perovskite europium manganite; r²SCANh; Eu spin magnetic moment ms 6.17 Bohr magnetons; Mn spin magnetic moment ms 3.21 Bohr magnetons
trigonal EuMg₂Sb₂ in P3̄m1, no. 164; RPBE; Eu spin magnetic moment ms 6.89 Bohr magnetons
rock-salt EuTe in Fm-3m; r²SCAN+D4; Eu spin magnetic moment ms 6.90 Bohr magnetons; vs measured: ordered moment 6.94 μB (NaCl type, for Eu, extrapolated to 0 K)
trigonal EuZn₂P₂ in P3̄m1, no. 164; BLYP; Eu spin magnetic moment ms 6.78 Bohr magnetons
tetragonal Li₂EuGeS₄ in I4̄2m, no. 121; DFT-PBE; Eu spin magnetic moment ms 6.82 Bohr magnetons
tetragonal europium diselenide (EuSe₂) in I4/mcm, no. 140; DFT-PBE; Eu spin magnetic moment ms 6.73 Bohr magnetons
Eu in Im-3m; HSE06+D3; Eu spin magnetic moment ms 7.26 Bohr magnetons; vs measured: Eu (bcc, Im-3m): ordered moment 5.9 μB (for Eu, neutron diffraction)
hexagonal EuAuSb in P6₃/mmc, no. 194; r²SCAN+D4; Eu spin magnetic moment ms 6.90 Bohr magnetons
tetragonal Eu₂ZnGe₂OS₆ in P4̄2₁m, no. 113; optB86b-vdW; Eu spin magnetic moment ms 6.69 Bohr magnetons
KEuGeS4 in P21; DFT-PBE; Eu spin magnetic moment ms 6.38 Bohr magnetons
skutterudite EuRu₄Sb₁₂; HSEsol; Eu spin magnetic moment ms 6.96 Bohr magnetons
orthorhombic europium(III) fluoride; HSEsol; Eu spin magnetic moment ms 5.88 Bohr magnetons
EuO in Fm-3m; PBE+D3; Eu spin magnetic moment ms 6.56 Bohr magnetons; vs measured: ordered moment 6.9 μB (rock salt, for Eu)
rocksalt europium selenide; PBE+D3; Eu spin magnetic moment ms 6.75 Bohr magnetons; vs measured: ordered moment 6.96 μB (NaCl type, for Eu, extrapolated to 0 K)
trigonal EuCd₂P₂ in P3̄m1, no. 164; vdW-DF2; Eu spin magnetic moment ms 6.80 Bohr magnetons
cubic europium(II) fluoride (EuF₂) in Fm3̄m, no. 225; DFT (LDA); Eu spin magnetic moment ms 6.67 Bohr magnetons